Computed values

* Mn at the coincidence boundary between Ru (0001) and TiN (001), 1 solute per 1.01 nm², 16:11 surface unit cell match, twist angle 4.3°, TiN strain 3.1% and -0.2%: GGA-PBEsol (remark: not checked against measurements; an idealized interface, with no sites tried inside the TiN) E_seg,min (from a bulk Ru substitutional site, negative if bound) -0.28 eV
* Pd at the Σ7 (21-30)[0001] symmetric tilt grain boundary in hcp Ru, one solute atom per 0.61 nm²: RPBE (remark: the same calculation in r2SCAN missed its lab check) E_seg,min (from a bulk Ru substitutional site, negative if bound) -0.79 eV